{"compound": "Mg2 Mo1 Pd9", "space_group": "P4/mmm, tetragonal", "method": "HSEsol", "density of electronic states g(E) within roughly 0.4 eV on either side of the Fermi level [states/eV per atom]": 0.458}
{"compound": "Ir1 P1 S3 Se1", "space_group": "C2/m, monoclinic", "system": "2D form, 1-layer slab", "method": "rVV10", "energy of cleavage [J/m2]": 0.4}
{"compound": "Au1 Ba1", "space_group": "Pnma, orthorhombic", "method": "GGA-PBEsol", "density of electronic states g(E) within roughly 0.4 eV on either side of the Fermi level [states/eV per atom]": 0.638}
{"compound": "Bi1 O6 Ra1 Sb1", "space_group": "C2, monoclinic", "method": "HSE", "remark": "doubtful: it includes the strain energy of another functional's geometry", "energy of mixing ΔE_mix (reference states: RaBi2O6 and RaSb2O6, both in space group P-31m) [meV atom⁻¹]": 3.323}
{"compound": "BaLa2SnO6", "space_group": "P21/c", "system": "(001) surface, 8.7 Å film", "method": "r²SCAN", "ionization potential [eV]": 4.0}
{"compound": "Pt2Pd8Bi", "space_group": "C2/m", "system": "(100) surface, 6.9 Å film", "method": "r²SCAN", "mean distance to the closest neighbouring atom [angstrom]": 2.687, "film thickness measured between the outermost atomic centers [angstrom]": 5.853, "minimum atomic pair distance r_min [angstrom]": 2.650}
{"compound": "(110) Br4 Ca1 Li2 surface", "space_group": "C2/m, monoclinic", "system": "thickness t = 8.1 Å", "method": "GGA-PBEsol", "E_vac − E_CBM [eV]": 2.6}
{"compound": "ordered TiCrAl3.5Ga2.5", "space_group": "I-42m, tetragonal", "method": "r²SCAN", "remark": "doubtful: it includes the strain energy of another functional's geometry", "enthalpy of formation [eV atom⁻¹]": -0.3}